Simulation summary

- thermal ALD of CuAl2 on Al-terminated θ-CuAl2(001) from Cu(acac)2, then AlCl3, then H2, doses: 10 Pa for 2 s then 100 Pa for 10 s then 100 Pa for 10 s, with 5 s purges, acac: acetylacetonate: a mean-field microkinetic model on optB88-vdW//rev-vdW-DF2 (worse than guessing on published processes) (remark: this model missed its lab check; the precursor already loosens a ligand as it lands; the model has no sink for the precursor's carbon, so any that stays limits growth; saturation is unsure, as dense layers rebuild the surface; no growth of CuAl2; that may be false, as this functional puts deposition too far uphill) net Al GPC at 400 °C 0.00 atoms/nm², net Cu GPC at 400 °C 0.00 atoms/nm²
- gas-phase ion-pair formation e⁻ + Ta(OEt)4 → Ta(OEt)3⁺ + OEt⁻ + e⁻: B2GP-PLYP-D3(BJ)//ωB97X-D3(BJ) (remark: not checked against measurements) minimum energy thermochemically required for the reaction at 0 K 7.71 eV